Simulation summary

Task: estimate the DFT-r2SCAN result for Mo2V3O12 (P-1).
Answer: calculated bandgap 0.28 eV

Task: estimate the DFT-HSE06 result for RbLiMnO2 (I-4m2).
Answer: calculated bandgap 2.53 eV

Experimentally, Bi2Se3 (R-3m) has a band gap of 0.27 eV (tetradymite, 298 K).
Task: estimate the DFT-HSE06 result for rhombohedral Bi2Se3 (R-3m).
Answer: calculated bandgap 0.82 eV

Experiment gives SnMg2S4 (Pnma) a band gap of 2.05 eV (orthorhombic, approximate).
Q: What does r2SCANh give for olivine-type SnMg2S4?
A: The calculated bandgap is 3.35 eV.

Q: What does DFT-PBEsol give for LaRbF4 (I41/amd)?
A: The calculated bandgap is 6.46 eV.

Q: What does DFT-r2SCAN give for TaBaN2 (P4/nmm)?
A: The calculated bandgap is 0.00 eV.

Q: What does DFT-HSE06 give for Zr3Lu2O9 (P1)?
A: The calculated bandgap is 5.81 eV.

Q: What does DFT-HSE06 give for Li2S (Pnma)?
A: The calculated bandgap is 4.91 eV.